Computed values

SCAN+rVV10 predicts that the Pd-Fe-Pt compound PdFePt5 in Cm (remark: doubtful: it includes the strain energy of another functional's geometry) has an energy of mixing ΔE_mix (reference states: PdPt6 and PdFe6, both in space group C2/m) of -152.6 meV/atom.